DFT results

Task: estimate the r²SCAN with semicore states result for an In atom (bonded to 5 O at 2.06 to 2.34 Å) in InGaZnO₄ (amorphous) (defect-free, quenched sample 1) (remark: such values missed their lab check, which had only other elements; a learned potential made the glass).
Answer: ¹¹⁵In nuclear quadrupole coupling constant (C_Q) 271 MHz

Q: What does r²SCAN+rVV10 give for the etch step (*O)3Si(SH) + HF(g) + H2O(g) → (*O)2SiF(SH) + *OH + H2O(g) (HF breaking the Si-O back bond, with H2O as the proton's relay) on α-cristobalite SiO2(101) with 4.9 single silanols per nm² (1.63 nm² cell) (remark: this method missed its lab check on barriers)?
A: The activation energy from the adsorbed state is 1.47 eV, the E_TS (relative to separated reactants) is 0.06 eV and the transition-state energy relative to the adsorbed products is 0.21 eV.

Task: estimate the B2GP-PLYP-D3(BJ)//ωB97X-D3(BJ) result for the gas-phase dissociative ionization e⁻ + CH2FCH=CH2 → CHFCHCH2 + H⁺ + 2 e⁻ (parent molecule: 3-fluoropropene) (remark: this method's mean absolute error is over its lab check's limit).
Answer: 0 K thermochemical limit for the reaction 17.08 eV

Task: estimate the transition-state theory on optB88-vdW//r²SCAN+rVV10 result for the reaction Hf(NMe2)4 → C8H23HfN4* + H* (by C-H scission; Hf(NMe2)4 = tetrakis(dimethylamido)hafnium) at a full inhibitor layer of butanal (bound by butanal → C4H7O* + ½ H2; 3.8 per nm²), less one molecule per cell, on bare Ru(0001) (1.57 nm² cell, gas at 10 Pa) (remark: not checked against measurements; assumes that the H is carried off; with estimated vibrations).
Answer: log10 of the net rate per site in s⁻¹ at 150 °C, for this reaction in the absence of competing ones -0.4, log10 of the net rate per site in s⁻¹ at 250 °C, for this reaction in the absence of competing ones -1.6 and log10 of the net rate per site in s⁻¹ at 350 °C, for this reaction in the absence of competing ones -2.4

Q: What does r²SCAN+rVV10 give for rock salt Al0.75Sc0.25N with Lu on 8.33% of the cation sites (stress-free, one quasi-random Al32Sc12Lu4N48 cell)?
A: The V per cation is 19.06 Å³.

Q: What does r²SCAN+rVV10 on rescaled rev-vdW-DF2 geometries give for Ta in place of one Mo atom 1.7 Å below the Si-terminated hexagonal MoSi2(10-11) surface (remark: the same calculation in rev-vdW-DF2 missed its lab check on pure metals)?
A: The substitution energy E_sub (Ta on the Mo site, elemental solid reference states) is -0.07 eV and the segregation energy relative to the equivalent site 4.6 Å below the surface (negative if this site is favored) is -0.16 eV.

Q: What does transition-state theory on optB88-vdW//r²SCAN+rVV10 give for tetrakis(dimethylamido)hafnium adsorbed on a full inhibitor layer of acetylacetone (enol) (bound by Hacac + OH* → C5H7O2* + H2O; 3.6 per nm²) on amorphous Al2O3 with 7.2 OH per nm² (1.11 nm² cell) (remark: not checked against measurements; one patch of a glass that a learned potential made; the slab has a lower form; with estimated vibrations)?
A: The log10 of the molecular desorption rate constant in s⁻¹ at 150 °C is 12.5.

Task: estimate the rev-vdW-DF2 result for cyclo-C(CH₂CH₃)CH₂CH₂CHCH adsorbed on the Al/Ni-terminated NiAl(110) surface.
Answer: shortest interfacial C–Al bond, adsorbate C to surface Al 2.11 angstrom and d_max(C-C) within the adsorbate 1.54 angstrom

Q: What does r²SCAN-D4//ωB97X-D3(BJ) give for the ion-pair process e⁻ + TiCl(NH₃) → [TiCl]⁻ + [NH₃]⁺ + e⁻ (gas phase) (remark: not checked against measurements; a ground state's spin is unsure)?
A: The 0 K thermochemical limit for the reaction is 10.18 eV.

Task: estimate the RPBE//rev-vdW-DF2 result for MoF₃* dissociation to MoF₂* + F* at the (321) surface of molybdenum.
Answer: energy barrier for the surface reaction from the adsorbed initial state 0.01 eV

Task: estimate the ωB97M-V//ωB97X-D3(BJ) result for the gas-phase dissociative ionization e⁻ + SeCl(OEt) → SeCl⁺ + OEt + 2 e⁻ (remark: not checked against measurements; a structure keeps a stray imaginary mode).
Answer: 0 K thermochemical limit for the reaction 11.59 eV

Task: estimate the transition-state theory on optB88-vdW//r²SCAN+rVV10 result for the reaction N-H* + GeCl4 → N-GeCl3* + HCl on amorphous Si3N4 with 4.3 NH2 and 4.3 NH per nm² (1.16 nm² cell, gas at 10 Pa) (remark: r2SCAN+rVV10 missed its lab check on sticking probabilities; includes a surface proton's move; its edge-sharing tetrahedra may be unusually reactive; one patch of a glass that a learned potential made; the slab has a lower form).
Answer: E_a(from adsorbed state, 250 °C) in the Arrhenius rate law 0.70 eV and log10[k(250 °C)/s⁻¹] for the adsorbed precursor state reacting 5.3

Q: What does r²SCAN with HSE06 band edges give for C on Cd's site in zinc-blende CdS (F-43m)?
A: The E_ZPL (electron capture, initial charge +2) is 1.07 eV, the relaxation energy for electron capture in charge state +2 is 0.43 eV, the mean phonon energy ħω for electron capture at q = +2 is 30 meV, the configuration-coordinate crossing-point barrier for electron capture by the +2 charge state is 0.23 eV and the spectral width of the emission at room temperature (e⁻ capture, initial q = +2) is 0.37 eV.

Task: estimate the RPBE + defect scattering theory result for Nb on Ti's site in TiSi2 (Fddd) (with a the shortest axis and c the longest) (remark: not checked against measurements).
Answer: average residual resistivity per at.% over crystal directions, dilute limit 1.92 μΩ cm per at.%

Q: What does PBEsol give for the band of the Si-H stretch of SiH bonded to three Si (3 modes per cell) at the reacting site before the step SiH2Cl* → SiH* + HCl(g) (at two bonded surface atoms (Si-SiH2Cl and Si-H)) on Si(110) surface with all other sites capped by H (1.3 nm² cell) (remark: not checked against measurements)?
A: The infrared intensity I_⊥ (per cell, field perpendicular to the surface plane) is 19 km/mol.

Task: estimate the HSE06 result for O-deficient site (V_O) with added Cl close to the a-HfO₂/a-In₂O₃ interface (2.4 Å into the amorphous In2O3 from interface 1) (remark: one site in one model; a metastable level; the glass itself may hold the carrier; includes a wider rearrangement of the stack; this method missed its lab check).
Answer: (+3/+2) charge transition level above the VBM of amorphous In₂O₃ 1.58 eV and (+2/+1) charge transition level above the VBM of amorphous In₂O₃ 0.64 eV